Computed values

Q: What does DFT (r2SCAN) give for an O atom (bonded to 1 In and 3 Zn; 3.12 Å from the defect) at interstitial H (charge -1; as H on metal; nearest metals Zn at 1.6 Å, In at 1.9 Å, Zn at 2.4 Å, Zn at 3.1 Å and Zn at 3.4 Å) in amorphous oxide of In and Zn in the atomic ratio 1:3 (remark: such values missed their lab check; a learned potential made the glass; usually not the lowest form at this charge)?
A: The ¹⁷O quadrupole coupling constant (C_Q) is -3.78 MHz and the η (EFG) is 0.55.

Q: What does DFT (r2SCAN) give for an O atom (bonded to 1 Ga and 3 Zn at 1.87 to 2.08 Å) in amorphous oxide of Ga and Zn in the atomic ratio 1:5 (defect-free, quenched sample 6) (remark: such values missed their lab check; a learned potential made the glass)?
A: The ¹⁷O quadrupole coupling constant (C_Q) is -2.86 MHz and the η (EFG) is 0.53.

Task: estimate the LAK on r²SCAN geometries result for an O atom (bonded to 3 In and 1 Ga; 3.38 Å from the defect) at an O vacancy holding one H (charge +1; as H on metal; the missing O was bonded to 4 In; nearest metals In at 2.2 Å, In at 2.2 Å, In at 2.4 Å, In at 2.6 Å and In at 3.6 Å) in amorphous In-Ga oxide (In:Ga = 2:1) (remark: such values missed their lab check; a learned potential made the glass).
Answer: ¹⁷O quadrupole coupling constant (C_Q) -1.59 MHz

Task: estimate the DFT (r2SCAN) result for an O atom (bonded to 3 In and 1 Ga; to 2 In and 1 Ga without the defect; 3.14 Å from the defect) at an O vacancy holding two H (charge 0; as one H on metal and a hydroxyl; the missing O was bonded to 3 In; nearest metals In at 2.0 Å, In at 2.2 Å, In at 2.3 Å, Zn at 3.0 Å and In at 3.2 Å) in InGaZnO₄ (amorphous) (remark: such values missed their lab check; a learned potential made the glass; includes a lasting rearrangement of the glass; the sign means little, as η is near 1).
Answer: ¹⁷O quadrupole coupling constant (C_Q) 1.97 MHz and η (EFG) 0.91

Q: What does HSE06 on r²SCAN geometries give for an O atom (bonded to 2 In and 1 Ga; to 2 In, 1 Ga and 1 Zn without the defect; 3.19 Å from the defect) at interstitial H (charge +1; as a hydroxyl; nearest metals In at 2.7 Å, In at 2.7 Å, In at 2.9 Å, Zn at 3.1 Å and In at 3.1 Å) in amorphous indium gallium zinc oxide with an atomic ratio of In:Ga:Zn = 10:1:1 (remark: such values missed their lab check; a learned potential made the glass)?
A: The ¹⁷O quadrupole coupling constant (C_Q) is 4.51 MHz.

Task: estimate the HSE06 on r²SCAN geometries result for an O atom (bonded to 2 In and 2 Zn; 3.64 Å from the defect) at interstitial H (charge -1; as H on metal; nearest metals In at 1.9 Å, In at 2.0 Å, Zn at 2.5 Å, Zn at 2.8 Å and In at 3.0 Å) in amorphous In-Zn oxide (In:Zn = 2:1) (remark: such values missed their lab check; a learned potential made the glass; usually not the lowest form at this charge).
Answer: ¹⁷O quadrupole coupling constant (C_Q) -2.02 MHz

Q: What does DFT (r2SCAN) give for an O atom (bonded to 1 In and 3 Zn; 3.35 Å from the defect) at an O vacancy (charge 0; the missing O was bonded to 1 In and 2 Zn; nearest metals Zn at 1.2 Å, In at 1.8 Å, Zn at 2.5 Å, Zn at 3.3 Å and Zn at 3.3 Å) in amorphous indium gallium zinc oxide with an atomic ratio of In:Ga:Zn = 2:1:3 (remark: such values missed their lab check; a learned potential made the glass)?
A: The ¹⁷O quadrupole coupling constant (C_Q) is 2.58 MHz and the η (EFG) is 0.23.

Task: estimate the HSE06 on r²SCAN geometries result for an O atom (bonded to 1 In and 2 Ga; 2.26 Å from the defect) at an O vacancy (charge 0; the missing O was bonded to 3 Ga; nearest metals Ga at 1.4 Å, Ga at 1.8 Å, Ga at 2.2 Å, Ga at 3.4 Å and Ga at 3.4 Å) in amorphous oxide of In and Ga in the atomic ratio 1:5 (remark: such values missed their lab check; a learned potential made the glass).
Answer: ¹⁷O quadrupole coupling constant (C_Q) 6.01 MHz

Q: What does LAK on r²SCAN geometries give for an O atom (bonded to 3 In and 1 Zn; 3.30 Å from the defect) at an O vacancy with one H 3.0 Å away (charge -1; as H on metal; the missing O was bonded to 1 Ga and 2 Zn; the metals nearest to the vacant site are Ga at 1.6 Å, Zn at 1.7 Å, Zn at 2.0 Å, Zn at 3.0 Å and Zn at 3.2 Å) in amorphous indium gallium zinc oxide with an atomic ratio of In:Ga:Zn = 5:1:3 (remark: such values missed their lab check; a learned potential made the glass; it may ionize in a larger cell; metals trap two of the electrons, and in HSE06 such forms are almost never as stable as charge +1)?
A: The ¹⁷O quadrupole coupling constant (C_Q) is 1.56 MHz.

Q: What does LAK on r²SCAN geometries give for an O atom (bonded to 1 In, 1 Ga and 1 Zn; 3.05 Å from the defect) at interstitial H (charge -1; as H on metal; nearest metals In at 1.8 Å, In at 2.1 Å, Zn at 2.2 Å, Zn at 2.4 Å and Zn at 3.2 Å) in amorphous In-Ga-Zn oxide (In:Ga:Zn = 1:1:4) (remark: such values missed their lab check; a learned potential made the glass; usually not the lowest form at this charge)?
A: The ¹⁷O quadrupole coupling constant (C_Q) is 4.79 MHz.

Q: What does DFT (r2SCAN) give for an O atom (bonded to 3 In and 1 Ga; 2.65 Å from the defect) at interstitial H (charge +1; as a hydroxyl; nearest metals Ga at 2.4 Å, In at 2.5 Å, In at 2.8 Å, In at 2.9 Å and In at 3.0 Å) in amorphous indium gallium zinc oxide with an atomic ratio of In:Ga:Zn = 3:2:1 (remark: such values missed their lab check; a learned potential made the glass)?
A: The ¹⁷O quadrupole coupling constant (C_Q) is -2.77 MHz and the η (EFG) is 0.61.

Task: estimate the HSE06 on r²SCAN geometries result for an O atom (bonded to 2 Ga and 1 Zn; 3.09 Å from the defect) at interstitial H (charge -1; as H on metal; nearest metals Ga at 1.6 Å, Ga at 2.7 Å, Ga at 3.2 Å, Ga at 3.2 Å and Zn at 3.4 Å) in amorphous oxide of Ga and Zn in the atomic ratio 5:1 (remark: such values missed their lab check; a learned potential made the glass; usually not the lowest form at this charge; includes a lasting rearrangement of the glass).
Answer: ¹⁷O quadrupole coupling constant (C_Q) 6.28 MHz

Task: estimate the LAK on r²SCAN geometries result for an O atom (bonded to 4 In; 3.13 Å from the defect) at an O vacancy (charge +2; the missing O was bonded to 1 In and 2 Ga; nearest metals Ga at 1.7 Å, Ga at 2.2 Å, In at 2.3 Å, Zn at 3.1 Å and In at 3.3 Å) in amorphous In-Ga-Zn oxide (In:Ga:Zn = 2:1:1) (remark: such values missed their lab check; a learned potential made the glass; includes a lasting rearrangement of the glass).
Answer: ¹⁷O quadrupole coupling constant (C_Q) -2.33 MHz

Q: What does HSE06 on r²SCAN geometries give for an O atom (bonded to 3 In and 2 Zn; 3.32 Å from the defect) at an O vacancy holding one H (charge -1; as H on metal; the missing O was bonded to 3 In; nearest metals In at 2.1 Å, In at 2.2 Å, In at 2.3 Å, Zn at 3.1 Å and Zn at 3.2 Å) in amorphous In-Zn oxide (In:Zn = 1:1) (remark: such values missed their lab check; a learned potential made the glass; it may ionize in a larger cell; metals trap two of the electrons, and in HSE06 such forms are almost never as stable as charge +1)?
A: The ¹⁷O quadrupole coupling constant (C_Q) is 1.28 MHz.

Q: What does DFT (r2SCAN) give for an O atom (bonded to 1 In and 2 Ga; 2.67 Å from the defect) at an O vacancy holding one H (charge -1; as H on metal; the missing O was bonded to 3 Ga; nearest metals Ga at 1.6 Å, Ga at 2.1 Å, Ga at 2.9 Å, In at 3.1 Å and In at 3.4 Å) in amorphous oxide of In and Ga in the atomic ratio 1:2 (remark: such values missed their lab check; a learned potential made the glass; metals trap two of the electrons, and in HSE06 such forms are almost never as stable as charge +1; includes a lasting rearrangement of the glass)?
A: The ¹⁷O quadrupole coupling constant (C_Q) is 5.04 MHz and the η (EFG) is 0.67.

Q: What does HSE06 on r²SCAN geometries give for an O atom (bonded to 2 Ga and 1 Zn; 3.67 Å from the defect) at interstitial H (charge -1; as a hydroxyl; nearest metals Zn at 2.3 Å, Zn at 2.4 Å, Ga at 2.6 Å, Zn at 2.6 Å and In at 3.0 Å) in amorphous indium gallium zinc oxide with an atomic ratio of In:Ga:Zn = 1:3:6 (remark: such values missed their lab check; a learned potential made the glass; metals trap two of the electrons, and in HSE06 such forms are almost never as stable as charge +1; includes a lasting rearrangement of the glass)?
A: The ¹⁷O quadrupole coupling constant (C_Q) is 5.41 MHz.

Task: estimate the DFT (r2SCAN) result for an O atom (bonded to 2 In and 2 Ga at 1.93 to 2.39 Å) in amorphous indium gallium zinc oxide with an atomic ratio of In:Ga:Zn = 2:3:1 (defect-free, quenched sample 3) (remark: such values missed their lab check; a learned potential made the glass).
Answer: ¹⁷O quadrupole coupling constant (C_Q) 2.19 MHz and η (EFG) 0.58

Task: estimate the LAK on r²SCAN geometries result for an O atom (bonded to 2 Ga and 1 Zn; 2.42 Å from the defect) at an O vacancy (charge +2; the missing O was bonded to 2 Ga and 1 Zn; nearest metals Ga at 2.1 Å, Ga at 2.4 Å, Ga at 2.8 Å, Ga at 3.0 Å and Zn at 3.2 Å) in amorphous In-Ga-Zn oxide (In:Ga:Zn = 1:4:1) (remark: such values missed their lab check; a learned potential made the glass).
Answer: ¹⁷O quadrupole coupling constant (C_Q) 4.83 MHz

Task: estimate the DFT (r2SCAN) result for an O atom (bonded to 2 Ga and 1 Zn; 3.06 Å from the defect) at an O vacancy (charge 0; the missing O was bonded to 2 Ga and 1 Zn; nearest metals Ga at 1.5 Å, Ga at 1.6 Å, Zn at 2.3 Å, Zn at 3.3 Å and Ga at 3.6 Å) in amorphous Ga-Zn oxide (Ga:Zn = 1:1) (remark: such values missed their lab check; a learned potential made the glass).
Answer: ¹⁷O quadrupole coupling constant (C_Q) 4.31 MHz and η (EFG) 0.56

Task: estimate the LAK on r²SCAN geometries result for an O atom (bonded to 1 In and 2 Ga; 2.79 Å from the defect) at interstitial H (charge -1; as H on metal; nearest metals Ga at 1.6 Å, In at 2.4 Å, In at 3.1 Å, In at 3.3 Å and Ga at 3.6 Å) in amorphous oxide of In and Ga in the atomic ratio 3:1 (remark: such values missed their lab check; a learned potential made the glass; usually not the lowest form at this charge; includes a lasting rearrangement of the glass; the sign means little, as η is near 1).
Answer: ¹⁷O quadrupole coupling constant (C_Q) -4.68 MHz

Q: What does HSE06 on r²SCAN geometries give for an O atom (bonded to 2 Ga and 1 Zn; 2.95 Å from the defect) at an O vacancy (charge 0; the missing O was bonded to 2 Ga and 1 Zn; nearest metals Ga at 1.5 Å, Ga at 1.6 Å, Zn at 3.3 Å, Ga at 3.3 Å and Ga at 3.5 Å) in amorphous oxide of Ga and Zn in the atomic ratio 2:1 (remark: such values missed their lab check; a learned potential made the glass)?
A: The ¹⁷O quadrupole coupling constant (C_Q) is 4.06 MHz.

Q: What does LAK on r²SCAN geometries give for an O atom (bonded to 3 Ga; 3.53 Å from the defect) (the higher in coupling of 2 such) at interstitial H (charge -1; as a hydroxyl; nearest metals Ga at 2.4 Å, Ga at 2.4 Å, Ga at 2.5 Å, Ga at 3.0 Å and Ga at 3.2 Å) in amorphous Ga2O3 (remark: such values missed their lab check; a learned potential made the glass; metals trap two of the electrons)?
A: The ¹⁷O quadrupole coupling constant (C_Q) is 5.20 MHz.

Q: What does DFT (r2SCAN) give for an O atom (bonded to 2 In and 1 Ga at 1.83 to 2.17 Å) in amorphous oxide of In and Ga in the atomic ratio 1:1 (defect-free, quenched sample 6) (remark: such values missed their lab check; a learned potential made the glass)?
A: The ¹⁷O quadrupole coupling constant (C_Q) is 5.14 MHz and the η (EFG) is 0.49.

Task: estimate the DFT (r2SCAN) result for an O atom (of a hydroxyl; neighbours Ga at 2.10 Å (which has 5 O), Zn at 2.14 Å (5 O), In at 2.19 Å (6 O); H at 0.971 Å; 0.97 Å from the defect) at interstitial H (charge -1; as a hydroxyl; nearest metals Ga at 2.3 Å, Ga at 2.5 Å, Ga at 2.6 Å, Zn at 2.6 Å and In at 2.6 Å) in amorphous In-Ga-Zn oxide (In:Ga:Zn = 2:1:2) (remark: such values missed their lab check; a learned potential made the glass; metals trap two of the electrons, and in HSE06 such forms are almost never as stable as charge +1; includes a lasting rearrangement of the glass).
Answer: ¹⁷O quadrupole coupling constant (C_Q) -5.97 MHz and η (EFG) 0.50